Crystal, Space group, Case, Functional, Remark, Result
ordered Zr0.25Ti0.75Si2, Amm2, "neutral Si-site vacancy (next to 2 Si, 4 Ti and 2 Zr), 36-atom cell, from the pure elements", GGA-PBEsol, -, formation energy 1.30 eV
WSSe, -, freestanding sheet, HSE, doubtful, electron affinity 3.07 eV
ZrSiO4, I41/amd, "(110) surface, 9.4 Å film", HSE06@PBE, -, electron affinity 2.70 eV
rutile GeO2, -, "neutral interstitial O, 48-atom cell, Ge-rich", r²SCAN+D3(BJ), -, formation energy 6.93 eV
Cs2GeF6, P-3m1, -, GGA-PBEsol, -, static dielectric constant 6.9
full-Heusler TiCo2Sn, -, "Pd-for-Co substitution, 1 in 16", SCAN, -, density of states within about 0.4 eV of the Fermi level 0.191 states/eV per atom; spin polarisation near the Fermi level 81.41 %; net spin moment of the cell 17 μB; largest spin moment on one atom 1.343 μB
1T-HfSe2, P-3m1, "freestanding sheet, 2 layers", r²SCAN+rVV10, -, electron affinity 5.06 eV
Ge3Si3SeN7, R3, close pair, MACE-MPA-0 (machine-learned potential), -, interaction energy of the pair (negative for attraction) -1.778 eV
In2GaP3, Imm2, "(100) surface, 8.0 Å film", HSE06@PBE, -, ionization energy 5.65 eV
ZrBr3, P6_3/mcm, -, TPSS, doubtful, density of states within about 0.4 eV of the Fermi level 0.318 states/eV per atom
CdZn4S5, I-4m2, -, PET-OMAD-S (machine-learned potential), -, lowest optical phonon at the zone centre (negative if imaginary) 51.68 cm⁻¹
BN, P-6m2, "sheet, 1 layer", r²SCAN+rVV10, -, ionization energy 6.05 eV
Sc2InN3, Immm, "(010) facet, 4.6 Å film", r²SCAN, -, mean distance to the nearest neighbour 2.192 Å; distance between the film's outermost nuclei 2.456 Å; shortest distance between two atoms 2.149 Å
CoSe, P6_3/mmc, "(11-20) facet, 7.1 Å film", GGA-PBE, -, density of states within about 0.4 eV of the Fermi level 0.777 states/eV per atom
MoO3, Pnna, -, GGA-PBEsol, -, lattice constant a 5.570 Å; lattice constant b 7.223 Å; lattice constant c 5.463 Å
hexagonal Pd2Si, -, -, GGA-PBEsol, -, density of states within about 0.2 eV of the Fermi level 0.196 states/eV per atom